We ran HSEsol on a (010)-oriented surface of Mo5TiV6 (Cmmm, #65) (6.5 Å thick film) (remark: doubtful: it includes the strain energy of another functional's geometry) and found that its γ_surf is 3.25 J/m2.
We ran r²SCAN+D3(BJ) on AgCF3O3S (R-3, #148) and found that its directionally averaged hole effective mass (harmonic mean) is 2.631 mₑ.